Relaxed structures from a DFT study of these cases:
- bulk wurtzite Al0.86B0.14N; ordered alloy with zigzag chains of the rarer cation, stress-free
- bulk fcc Pt; stress-free
- a shorted capacitor of wurtzite Al0.86B0.14N (0001) between Pt(111) electrodes; 8 cation planes thick, ordered alloy with zigzag chains of the rarer cation, fcc Pt strained to fit the film, abrupt single-domain model

They can include metastable forms, forms that only their symmetry keeps from distorting, and reference structures, such as a clean host or a free molecule. Many lattices were held, and may come from another functional. Learned potentials proposed many of the starting structures, and made any amorphous part.

A periodic stack of film and electrode (48 Al, 8 B, 56 N and 45 Pt atoms), relaxed in r2SCAN+rVV10 with its third lattice vector free:
157
Lattice="8.0151 0 0 -4.021 6.9563 0 -0.2031 -0.5791 31.8305" pbc="T T T"
Al -0.628 2.873 0.002
Al 1.552 4.971 0.003
Al -1.432 5.851 0.037
B 3.913 6.887 0.073
N -3.974 6.898 1.713
N 5.084 0.88 1.845
N 2.077 1.671 1.827
N 4.344 3.863 1.79
N -0.708 2.928 1.879
N 1.55 4.901 1.882
N -1.479 5.997 1.929
B 1.503 0.212 2.369
Al 6.835 1.203 2.403
Al 3.832 2.159 2.363
Al 1.044 3.176 2.404
Al -1.937 4.223 2.406
Al 3.316 5.29 2.392
Al 0.34 6.221 2.42
N 1.366 0.201 4.063
N 6.886 1.083 4.304
N 3.85 2.202 4.253
N 1.063 3.235 4.278
N -1.891 4.167 4.277
N 3.349 5.419 4.297
N 0.343 6.215 4.289
B 7.936 -0.073 4.771
Al 5.068 0.886 4.823
Al 2.097 1.79 4.801
Al -0.679 2.858 4.818
Al 4.379 3.906 4.827
Al 1.587 4.94 4.819
Al -1.429 5.9 4.792
N 0.06 -0.048 6.473
N 5.071 0.891 6.694
N 2.073 1.672 6.708
N -0.718 2.925 6.69
N 4.356 3.856 6.696
N 1.568 4.899 6.696
N -1.477 6.014 6.703
B 1.503 0.216 7.181
Al 6.841 1.196 7.21
Al 3.828 2.156 7.245
Al 1.034 3.184 7.234
Al -1.918 4.242 7.235
Al 3.327 5.311 7.213
Al 0.341 6.217 7.231
N 1.363 0.19 8.892
N 6.89 1.081 9.118
N 3.846 2.198 9.118
N 1.058 3.237 9.104
N -1.88 4.176 9.106
N 3.346 5.428 9.119
N 0.34 6.211 9.104
B -0.081 -0.077 9.595
Al 5.074 0.879 9.649
Al 2.085 1.788 9.635
Al -0.681 2.855 9.646
Al 4.383 3.915 9.648
Al 1.585 4.941 9.643
Al -1.425 5.903 9.634
N 0.056 -0.051 11.308
N 5.076 0.886 11.519
N 2.066 1.676 11.545
N -0.718 2.921 11.514
N 4.357 3.862 11.517
N 1.569 4.899 11.516
N -1.47 6.014 11.543
B 1.498 0.216 12.009
Al 6.839 1.199 12.048
Al 3.322 5.304 12.049
Al 3.835 2.158 12.055
Al 1.026 3.196 12.067
Al -1.919 4.233 12.059
Al 0.354 6.215 12.066
N 1.357 0.188 13.708
N 3.853 2.201 13.928
N 1.05 3.256 13.943
N -1.88 4.159 13.928
N 0.353 6.206 13.939
N 6.883 1.085 13.96
N 3.336 5.42 13.965
B -0.109 -0.083 14.386
Al 2.096 1.816 14.412
Al -1.408 5.877 14.413
Al 5.056 0.881 14.506
Al -0.678 2.862 14.523
Al 4.392 3.904 14.506
Al 1.578 4.943 14.545
N 0.067 -0.049 16.117
N 2.056 1.637 16.335
N -1.501 6.037 16.333
B 1.542 0.223 16.411
N 5.059 0.879 16.372
N -0.714 2.948 16.402
N 4.363 3.831 16.368
N 1.554 4.899 16.45
Al 6.822 1.216 16.924
Al 3.825 2.14 17.047
Al 3.348 5.281 16.964
Al 1.047 3.155 17.067
Al -1.947 4.244 17.052
Al 0.313 6.238 17.064
Pt 2.789 2.911 19.246
Pt 4.117 0.581 19.324
Pt 6.815 0.592 19.308
Pt -1.213 5.204 19.298
Pt 4.128 5.237 19.329
Pt 0.129 2.893 19.423
Pt 5.467 2.902 19.375
Pt 1.455 5.242 19.443
Pt 1.456 0.569 19.487
Pt 2.706 -0.252 21.822
Pt 1.361 2.067 21.833
Pt 4.04 2.081 21.754
Pt 2.703 4.384 21.792
Pt 0.035 -0.246 21.896
Pt 5.376 -0.247 21.863
Pt -1.309 2.07 21.905
Pt -2.643 4.397 21.878
Pt 0.023 4.392 21.884
Pt 3.449 3.279 24.144
Pt 2.127 0.941 24.203
Pt 4.809 0.931 24.226
Pt 0.766 3.285 24.255
Pt -3.229 5.584 24.334
Pt -0.559 5.57 24.283
Pt 2.106 5.615 24.294
Pt -0.559 0.956 24.363
Pt -1.895 3.265 24.389
Pt 1.477 2.136 26.534
Pt 4.18 2.101 26.505
Pt 2.863 -0.235 26.61
Pt 2.806 4.473 26.565
Pt 0.152 -0.176 26.771
Pt 0.158 4.416 26.845
Pt -2.542 4.465 26.823
Pt -1.195 2.123 26.866
Pt 5.502 -0.209 27.01
Pt 2.125 1.001 28.831
Pt 3.468 3.276 28.821
Pt 4.666 1.02 29.241
Pt 0.785 3.189 29.216
Pt -1.899 3.351 29.238
Pt -0.731 0.925 29.328
Pt 2.299 5.483 29.343
Pt -0.362 5.58 29.28
Pt -3.078 5.742 29.254
N 3.722 1.602 31.219
N 1.125 -0.484 31.275
N 0.904 2.7 31.291
N -2.068 3.554 31.326
N 6.794 0.531 31.421
N 3.063 4.931 31.375
N 0.077 5.655 31.354
Al 1.928 1.192 31.688
Al 4.149 3.357 31.7
Al 4.927 0.307 31.784
